| Crystal | Symmetry | Case | Method | Remark | Magnetic moment per atom [μB/atom] | measured |
|---|---|---|---|---|---|---|
| GaMn | Pm-3m, cubic | - | MS-PBEl | - | 1.7 | - |
| NbFePbSrO<sub>6</sub> | F-43m, cubic | - | OFR2 | not the ground state | 0.5 | - |
| Mn2SiMoC4 | P3m1 | - | BLYP | - | 0.6 | - |
| MoNb<sub>2</sub>ZrS<sub>8</sub> | P3m1, trigonal | - | r²SCAN | - | 0.1 | - |
| TaPd2Ni | P4/mmm | -3.6% biaxial strain in the (001) plane | LDA | - | 0.0 | - |
| BiFeO3 | R-3c | - | vdW-DF2 | - | 0.6 | BiFeO3 (perovskite): saturation moment per atom = 0.01 μB (in a saturating field, 5 K, weak ferromagnetism of canted antiferromagnet, epitaxial film, SQUID magnetometry) |
| WCo8 | I4/mmm | - | GGA-PBEsol | - | 1.0 | - |
| Ni<sub>2</sub>PdCu | P2/m, monoclinic | - | optB88-vdW | - | 0.3 | - |